First-principles data

## FeIrMn₂ [Fm-3m], uniaxial strain ∥ [001]: +1%
MS2 results
magnetization M: 1.76 μ_B/atom

## Fe₃Si [Fm-3m]
WC results
magnetization M: 1.25 μ_B/atom
measured: saturation moment per atom 1.2 μB (DO3, extrapolated to 0 K)

## AgB₂CoY [I-4m2]
r2SCAN meta-GGA results
magnetization M: 0.24 μ_B/atom

## B₄FeY [Pbam]
DFT (PBE) results
magnetization M: 0.00 μ_B/atom

## LiMn₂S₄ [Fd-3m]
DFT (PBE) results
magnetization M: 0.72 μ_B/atom

## CaRu2HfO6 [R32]
revTPSS results
magnetization M: 0.20 μ_B/atom

## CoIrRu [P3m1], at 12 GPa
revPBE results
magnetization M: 0.00 μ_B/atom

## Eu2CuO4 [I4/mmm]
PW91 results
magnetization M: 1.69 μ_B/atom

## Cs₂F₁₂Fe₃Li [C2/m]
PBE+U results
magnetization M: 0.28 μ_B/atom

## NiO [Fm-3m], (001)-plane biaxial strain: -0.75%
TPSS results
remark: not the ground state
magnetization M: 0.97 μ_B/atom

## Sn2VSe6, sheet, +1.5% biaxial strain in its plane
DFT-LDA results
magnetization M: 0.08 μ_B/atom

## CoPt [Pm-3m], lattice parameters set to CoTi values
PW91 results
magnetization M: 1.12 μ_B/atom
measured: unstrained CoPt (tetragonal, P4/mmm): saturation moment per atom 1.18 μB

## MnTe [P6₃/mmc], (11-20)-plane biaxial strain: +3%
r2SCAN meta-GGA results
magnetization M: 0.00 μ_B/atom

## B₂Mn [P6/mmm]
BLYP results
remark: not the ground state
magnetization M: 0.63 μ_B/atom
measured: saturation moment per atom 0.0633 μB (AlB2 type)

## Ni3Fe [I4/mmm]
LAK results
magnetization M: 1.30 μ_B/atom
measured: Fe0.25Ni0.75 (Pm-3m): saturation moment per atom 1.22 μB (single crystal, 300 K, atomically ordered, volume magnetization)

## F₅O₇V₆ [Amm2], ordered, space group Amm2, 43% unlike pairs
DFT (PBEsol) results
magnetization M: 0.61 μ_B/atom

## Co₁₀Fe₃Ni [P3m1]
r2SCAN meta-GGA results
magnetization M: 1.84 μ_B/atom

## Fe3Ge [Pm-3m], -1.5% uniaxial strain along [110]
r2SCAN meta-GGA results
magnetization M: 1.95 μ_B/atom
measured: unstrained Fe3Ge (cubic L1_2 (ε1), Pm-3m): saturation moment per atom 1.65 μB (0 K)

## AlBi₂FeO₆ [R3]
vdW-DF-cx results
remark: not the ground state
magnetization M: 0.50 μ_B/atom

## TaTiO4 [Cmmm]
DFT (PBE) results
magnetization M: 0.12 μ_B/atom

## SSeV [P3m1]
PBE+D3(BJ) results
remark: doubtful
magnetization M: 0.14 μ_B/atom

## FeMoPSb [Pm]
vdW-DF-C09 results
magnetization M: 0.18 μ_B/atom

## CoO₂Zn [P3m1], AFM, alternating (10-10) planes
DFT (PBE) results
magnetization M: 0.00 μ_B/atom

## Gd₂Ru₃Si₅ [Ibam]
PBE+U results
magnetization M: 0.00 μ_B/atom